We ran r2SCAN+D3(BJ) on In2Ga2Te3O3 in Cm and found that its mean distance from the O site to its first shell of neighbours is 1.944 Å. We ran rVV10 on C4O6 in P2_1/c and found that its mean distance from the O site to its first shell of neighbours is 1.352 Å. We ran HSE06 on dicalcium silicate in P2_1/m and found that its mean distance from the O site to its first shell of neighbours is 1.633 Å. We ran PBEsol on FeMnO3 in P2_1/m and found that its mean distance from the O site to its first shell of neighbours is 2.012 Å.